At the r2SCAN meta-GGA level, Cu-site Co (Co<sub>Cu</sub>) in tetragonal Zn<sub>2</sub>Cu<sub>2</sub>La in No. 139 (1 out of 10) shows a density of states within about 0.4 eV of the Fermi level of 0.623 states/eV per atom.